formula & space group & method & density [g/cm³] & mean distance to the nearest neighbour [Å] & lattice constant a [Å] & lattice constant c [Å] & mean distance from the Ir site to its 7 nearest neighbours [Å] \\
\hline
SrScIr₂Ga₂ & P3̄m1 & r2SCAN & 8.935 & 2.722 & 4.376 & 7.357 & 2.646 \\